Computed values

Ca3Hf2N6Pu (C2/m) was studied in r²SCAN, where its opposite-spin valence band edge below the VBM equals 0.95 eV and its opposite-spin CBM relative to the overall CBM equals 0.12 eV.